{"compound": "non-crystalline In-Zn oxide of metal composition In:Zn = 1:3", "system": "O atom (bonded to 1 In and 3 Zn at 1.91 to 2.15 Å), defect-free, quenched sample 2", "method": "HSE06 on r²SCAN geometries", "remark": "such values missed their lab check; a learned potential made the glass; the sign means little, as η is near 1", "NQCC C_Q for ¹⁷O [MHz]": -1.63}
{"compound": "4H-silicon carbide", "system": "interstitial Rh atom (Rh_i), net spin 2 μB at charge +1 and 1 μB at charge 0, in a metastable form at charge +1", "method": "DD-r²SCAN", "remark": "such values missed their lab check", "structural relaxation energy of the q = +1 state from the atomic positions of the q = 0 state [eV]": 0.48, "electron–phonon coupling strength (Huang–Rhys factor) in charge state +1, from the geometry of charge state 0": 19, "effective harmonic phonon energy of the q = +1 potential energy curve in the +1/0 configuration coordinate diagram [meV]": 21, "structural relaxation energy of the q = 0 state from the atomic positions of the q = +1 state [eV]": 0.74, "electron–phonon coupling strength (Huang–Rhys factor) in charge state 0, from the geometry of charge state +1": 17, "effective harmonic phonon energy of the q = 0 potential energy curve in the +1/0 configuration coordinate diagram [meV]": 41}
{"compound": "SiN(C(CH3)(NCH3))(CH3) on the NiSi(111) surface terminated by both Ni and Si", "method": "rev-vdW-DF2", "shortest N-Si distance (adsorbate N, surface Si) [Å]": 1.87, "shortest Si_ads–Si_surf distance [Å]": 2.33, "shortest Si-Ni distance (adsorbate Si, surface Ni) [Å]": 2.35, "d_max(C-N) within the adsorbate [Å]": 1.47, "length of the C–C bond in the adsorbed state [Å]": 1.50, "N–Si bond length in the adsorbate [Å]": 1.83}
{"compound": "H_i in a-In-Ga-Zn-O (In:Ga:Zn = 2:3:1)", "system": "174-atom sample no. 5", "method": "HSE06 + transition-state theory with r²SCAN prefactors", "remark": "a learned potential made the glass; the activation energy is too high, to judge by measurements", "Arrhenius activation energy of the defect diffusivity (q = +1, 100–400 °C) [eV]": 1.57, "log₁₀(D₀ / cm² s⁻¹) for charge state +1, 100–400 °C": -1.1}
{"compound": "defect complex of N_O and F near the interface of amorphous Al2O3 on amorphous InGaZnO4", "system": "6.5 Å into the amorphous InGaZnO4 from interface 1", "method": "TASK", "remark": "one site in one model; includes a wider rearrangement of the stack; the same calculation in HSE06 missed its lab check", "E_t − E_v (0/-2), a-InGaZnO4 [eV]": 1.33}
{"compound": "tetragonal (P42/nmc) ZrO2 with Yb on 6.25% of the cation sites and compensating vacancies on 1.56% of the O sites", "system": "stress-free, one quasi-random Zr30Yb2O63 cell", "method": "r²SCAN+rVV10", "remark": "not checked against measurements", "min(a_pc, b_pc, c_pc) [Å]": 5.093, "second-longest pseudocubic lattice parameter [Å]": 5.098, "longest pseudocubic lattice parameter [Å]": 5.178}
{"compound": "wurtzite-type ZnO with beryllium substituted on 25% of the cation sites", "system": "stress-free, one quasi-random Zn36Be12O48 cell, single domain", "method": "r²SCAN+rVV10", "remark": "this method missed its lab check; functionals disagree widely", "d33 piezoelectric coefficient [pm/V]": 8.3, "piezoelectric strain coefficient d33,f of a laterally clamped film, along c [pm/V]": 4.48}
{"compound": "decomposition of surface-bound HCOOH to surface-bound CHOH and oxygen adatom on Ru(10-11)", "method": "harmonic transition-state theory on optB88-vdW//rev-vdW-DF2", "remark": "the same calculation in rev-vdW-DF2 missed its lab check on barriers", "log10 k_f(200 °C) in s⁻¹": 7.8, "log10 k_f(300 °C) in s⁻¹": 8.9, "log10 k_f(400 °C) in s⁻¹": 9.6, "log10 k_b (s⁻¹ per site, unit coverages) at 300 °C": 2.4, "log10 of the reactive sticking coefficient at 300 °C": -0.3}
{"compound": "monoclinic ZrO2(-111), hydroxylated (4.5 bridging OH per nm²)", "system": "reaction O-H* + Si(nPr)(OMe)3 → O-Si(nPr)(OMe)2* + MeOH (Si(nPr)(OMe)3 = trimethoxy(propyl)silane), 1.33 nm² cell, gas at 10 Pa", "method": "transition-state theory on optB88-vdW//r²SCAN+rVV10", "remark": "r2SCAN+rVV10 missed its lab check on sticking probabilities", "log10(k_−1/s⁻¹) for the reverse step at 250 °C": 7.9, "log10 of the fraction of impinging molecules that react at 250 °C": 0.0}
{"compound": "In-Ga-Zn oxide (amorphous, 1:3:2 metal atomic ratio)", "system": "O vacancy (charge +1; the missing O was bonded to 3 In and 1 Ga; nearest metals Ga at 1.8 Å, In at 2.4 Å, In at 2.5 Å, In at 2.6 Å and Zn at 3.0 Å)", "method": "DFT (r2SCAN)", "remark": "not checked against measurements; a learned potential made the glass; this form is never the stable one in HSE06", "overall ESR hyperfine broadening from In, Ga and H nuclei (standard deviation σ) [mT]": 84.7, "rms EPR linewidth ΔB_rms (whole pattern, In, Ga and H hyperfine structure, top-contributing nucleus left out) [mT]": 33.2, "normalized participation ratio of the spin density (~170-atom cell)": 0.043}
{"compound": "gas-phase reaction GeCl2(NMe2)2 → GeCl2(NMe2) + NMe2", "method": "PBE0-D3(BJ)", "remark": "not checked against measurements", "bond dissociation energy at 298 K (as an enthalpy) [kJ mol⁻¹]": 274.5, "ΔS of reaction at T = 298 K and p = 1 bar [J/(mol K)]": 203}
{"compound": "reaction Pt(acac)* → Pt* + acac* on Pt(111)", "system": "acac: acetylacetonate", "method": "rev-vdW-DF2", "remark": "this method missed its lab check", "E_TS − E_IS, with the adsorbed reactant as initial state [eV]": 0.83}
{"compound": "reaction TeO2F(g) + e⁻ → TeOF⁺(g) + O(g) + 2e⁻", "method": "r²SCAN-D4//ωB97X-D3(BJ)", "remark": "not checked against measurements", "thermochemical threshold at 0 K [eV]": 12.13}
{"compound": "Si-doped t-ZrO2 (P42/nmc, 6.25% Si on cation sites)", "system": "clamped to the polar phase's (001) plane at -1% biaxial strain, in its own lowest orientation, one quasi-random Zr30Si2O64 cell", "method": "DFT (PBEsol)", "remark": "not checked against measurements; the tetragonal cell is distorted, and is tetragonal only on average", "orientationally averaged ε_∞": 5.39}
{"compound": "clean TiN(100)", "system": "reaction [C2H3O2]* + Mo(NtBu)2(NMe2)2 → NMe2* + [C2H3O2]Mo(NtBu)2(NMe2)* (Mo(NtBu)2(NMe2)2 = bis(tert-butylimido)bis(dimethylamido)molybdenum) at a full inhibitor layer of acetic acid (bound by AcOH → C2H3O2* + ½ H2; 5.6 per nm²), 1.78 nm² cell", "method": "r²SCAN+rVV10", "remark": "not checked against measurements; from a constrained structure, not a true saddle", "transition-state level, with the zero of energy at the separated reactants [eV]": 3.30}
{"compound": "scission of surface-bound Al(CH3)3 into surface-bound Al(CH3)2 and CH3 on W(110)", "method": "harmonic transition-state theory on rev-vdW-DF2", "remark": "this method missed its lab check on barriers; the saddle is mainly another motion than the bond's breaking", "log10 k_f(200 °C) in s⁻¹": 12.3, "log10 k_f(300 °C) in s⁻¹": 12.4, "log10 k_f(400 °C) in s⁻¹": 12.6, "log10 k_b (s⁻¹ per site, unit coverages) at 300 °C": 5.6, "log10 of the reactive sticking coefficient at 300 °C": 0.0}
{"compound": "Ir(111)-(2×2) with 0.25 ML of O in fcc sites", "system": "surface Ir atom (bonded to 9 Ir, and to N of the adsorbate; 1.0 Å below the adsorbate-free surface's top heavy atom; one of 2 alike) beside intact adsorbed Ti(NMe2)4, coverage 0.98 per nm²", "method": "RPBE ΔSCF on r²SCAN+rVV10 geometries", "remark": "its lab check passed, but had no case like this; partly dissociated, with a bond stretched by over 18%", "Ir 4f7/2 core-level binding energy (CLBE, Fermi-level reference, aligned to one measured peak) [eV]": 60.46, "XPS chemical shift of Ir 4f7/2 from the substrate component [eV]": -0.35}
{"compound": "polar orthorhombic HfO2 (space group Pca2₁)", "system": "clamped to the polar phase's (111) plane at +2% biaxial strain, in its own lowest orientation", "method": "DFT (r2SCAN)", "remark": "not checked against measurements", "min(a_pc, b_pc, c_pc) [Å]": 5.071, "second-longest pseudocubic lattice parameter [Å]": 5.091, "longest pseudocubic lattice parameter [Å]": 5.299}
{"compound": "clean Mo(110)", "system": "reaction Mo(CO)6 → Mo(CO)5* + CO* at a full inhibitor layer of butanoic acid (bound by nPrCOOH → C4H7O* + O* + ½ H2; 3.9 per nm²), 1.54 nm² cell, gas at 10 Pa", "method": "transition-state theory on optB88-vdW//r²SCAN+rVV10", "remark": "not checked against measurements; an unconfirmed saddle; the inhibitors move aside, over an unknown barrier; with estimated vibrations", "log10 of net reaction events per site per second at 150 °C, disregarding competing reactions": -18.1, "log10 of net reaction events per site per second at 250 °C, disregarding competing reactions": -15.4, "log10 of net reaction events per site per second at 350 °C, disregarding competing reactions": -13.5}
{"compound": "diamond cubic Si", "space_group": "Fd-3m", "system": "Na on Si's site", "method": "hybrid DFT (HSE06)", "nearest-neighbor Na-Si distance (charge state -2) [Å]": 2.67, "magnitude of the Na displacement from its lattice site for defect charge -2 [Å]": 1.07}
{"compound": "clean Cu(100)", "system": "ordered monolayer of the carboxylic acid C7H6O2 (R-COOH → RCOO* + ½ H2, R = phenyl)", "method": "r²SCAN+rVV10 on rev-vdW-DF2 geometries", "remark": "not checked against measurements; a small difference, which magnifies errors", "grafting energy per additional molecule between grafting densities of 3.94 and 4.51 nm⁻² (negative = favourable) [eV]": -1.5, "grafting energy per additional molecule between grafting densities of 4.51 and 5.26 nm⁻² (negative = favourable) [eV]": -1.6}
{"compound": "surface reaction Ir(CO)3(ads) + AlH3Cl(ads) → IrH(CO)3(ads) + AlH2Cl(ads) on Al/Ir-terminated IrAl(110)", "method": "harmonic transition-state theory on optB88-vdW//rev-vdW-DF2", "remark": "the same calculation in rev-vdW-DF2 missed its lab check on barriers; a bond is so stretched that an adsorbate may be little more than its pieces", "log10 k_fwd (s⁻¹ per site, unit coverages) at 200 °C": 4.6, "log10 k_fwd (s⁻¹ per site, unit coverages) at 300 °C": 6.1, "log10 k_fwd (s⁻¹ per site, unit coverages) at 400 °C": 7.1, "log10 k_b (s⁻¹ per site, unit coverages) at 300 °C": 5.5}
{"compound": "Ni3Al (trinickel aluminide)", "space_group": "No. 221", "system": "C_i diffusion", "method": "DFT (r2SCAN)", "remark": "not checked against measurements; run without spin, though r2SCAN would give the crystal moments", "migration energy for three-dimensional diffusion excluding zero-point energy [eV]": 2.86, "activation barrier for 3D migration including zero-point vibrational energy [eV]": 2.81}
{"compound": "In4PbBi3", "space_group": "No. 140", "system": "r2SCAN structure", "method": "DFT (PBEsol)", "remark": "without dispersion, so weakly bound layers or chains may lie too far apart", "ballistic-limit conductance per cross-sectional area, current crossing the (001) plane [×10¹⁵ S/m²]": 0.199, "ballistic-limit conductance per cross-sectional area, current crossing the (100) plane [×10¹⁵ S/m²]": 0.388, "ballistic-limit conductance per cross-sectional area, current crossing the (110) plane [×10¹⁵ S/m²]": 0.368, "ballistic-limit conductance per cross-sectional area, current crossing the (101) plane [×10¹⁵ S/m²]": 0.348, "ballistic-limit conductance per cross-sectional area, current crossing the (111) plane [×10¹⁵ S/m²]": 0.350}